First-principles data

Task: estimate the DFT-PBE result for FeNiBP (Pm) (at 8 gigapascals).
Answer: D(E) averaged from about 0.2 eV below to about 0.2 eV above E$_{F}$ 0.529 states/eV per atom

Q: What does DFT-PBE give for Ba$_{2}$SrNi$_{6}$P$_{6}$ (Immm)?
A: The net magnetic moment μ is 0.00 Bohr magnetons per atom.

Task: estimate the bond-order (force field) result for Cd$_{2}$ZnTe$_{3}$ (Imm2) (+0.75% axial strain in the [001] direction).
Answer: lowest zone-center optical phonon frequency (negative if imaginary) 60.83 cm-1

Q: What does DFT (LDA) give for PdAu$_{4}$Cu$_{3}$Sn$_{4}$ (C2/m)?
A: The enthalpy of formation is -0.18 eV/atom.

Q: What does DFT (LDA) give for AlBN$_{2}$ (R3m) (+1% strain along the [0001] axis, no transverse cell relaxation)?
A: The E(ε) − E(0) is 1.686 meV atom⁻¹ and the σ$_{uniaxial}$ (tensile > 0) is 6.758 GPa.

Q: What does MACE-MPA-0+D3(BJ) (machine-learned potential) give for MgCdZn$_{3}$O$_{5}$ (R3m)?
A: The enthalpy of formation is -1.71 eV/atom.

Q: What does TPSS give for BaPbRu$_{2}$O$_{6}$ (Imm2)?
A: The computed E$_{gap}$ is 0.00 eV.

In experiments on SiC (3C, F-43m), the smallest direct gap is 6.0 eV (298 K).
Q: What does DFT-PBEsol give for SiC (P3m1)?
A: The computed minimum direct energy gap is 2.745 eV.

Task: estimate the MACE-MPA-0+D3(BJ) (machine-learned potential) result for Mg$_{3}$Zn$_{2}$O$_{5}$ (R$\bar{3}$m) (ε$_{biax}$ = -4.5% in the (0001) plane).
Answer: V/N 9.0 Å^3/atom

Q: What does DFT (LDA) give for Tl$_{2}$ZnHfS$_{4}$ (C2/m) (remark: doubtful: it includes the strain energy of another functional's geometry)?
A: The enthalpy of formation is -0.90 eV/atom.

Task: estimate the HSE06@PBE result for SrPbF$_{4}$ (P4/nmm).
Answer: computed E$_{gap}$ 5.25 eV

Q: What does HSE06@PBE give for a two-dimensional (2D) nanosheet of Ga$_{2}$SeS (remark: doubtful)?
A: The ionization potential (IP) is 6.65 eV.

Q: What does AM05 give for FeCoPd (P3m1) (+1% axial strain in the [0001] direction)?
A: The net magnetic moment μ is 1.56 Bohr magnetons per atom.

Task: estimate the SCAN result for SiGe$_{3}$ (P$\bar{6}$m2) (+2% axial strain in the [1$\bar{1}$00] direction).
Answer: E(ε) − E(0) 3.956 meV atom⁻¹ and σ$_{uniaxial}$ (tensile > 0) 2.910 GPa

Q: What does PBE+U give for NaYVO$_{4}$ (Pbcm)?
A: The enthalpy of formation is -2.96 eV/atom.

Task: estimate the DFT-PBEsol result for ordered In0.5Ga0.5AlO3 (R3) (at 5 GPa).
Answer: electron band mass 0.31 m_0

Q: What does RPBE give for MgCdO2 (P4/mmm)?
A: The enthalpy of formation is -1.68 eV/atom.

Q: What does DFT-PBEsol give for Rh$_{2}$CoPtAl$_{4}$ (P4/mmm)?
A: The V/N is 13.0 Å^3/atom.

Q: What does DFT (LDA) give for Sc$_{2}$InGaN$_{4}$ (P2/m)?
A: The enthalpy of formation is -1.41 eV/atom.

Q: What does PBE+D3(BJ) give for HfMoS$_{4}$ (P2/m)?
A: The ⟨d$_{NN}$⟩ (Mo site, 6-fold coordination) is 2.439 angstrom.

Q: What does DFT (LDA) give for GaAl2P3 (I-4m2)?
A: The Voigt–Reuss–Hill shear modulus is 51.42 GPa, the Young's modulus E in the Hill approximation is 129.4 GPa, the elastic constant C$_{11}$ is 168.0 GPa, the elastic constant C$_{12}$ is 34.58 GPa and the elastic constant C$_{13}$ is 65.45 GPa.

Task: estimate the SevenNet-0+D3(BJ) (machine-learned potential) result for Ti$_{2}$N$_{2}$O (Cmc2$_{1}$).
Answer: Voigt–Reuss–Hill shear modulus 24.52 GPa, Young's modulus E in the Hill approximation 60.69 GPa, polycrystalline Poisson's ratio ν (Hill average) 0.238, v$_{L}$ (polycrystal) 4.852 km s⁻¹, transverse sound velocity v$_{t}$ of the polycrystalline aggregate 2.846 km s⁻¹ and Debye temperature from elastic wave velocities 378.1 K

Task: estimate the DFT-PBE result for AuMn$_{2}$FeO$_{4}$ (Pmmm).
Answer: computed E$_{gap}$ 0.00 eV

Q: What does SCAN give for perovskite cesium calcium chloride?
A: The Voigt–Reuss–Hill shear modulus is 16.66 GPa, the Young's modulus E in the Hill approximation is 42.02 GPa, the elastic constant C$_{11}$ is 64.46 GPa, the elastic constant C$_{12}$ is 11.77 GPa and the elastic constant C$_{44}$ is 12.15 GPa.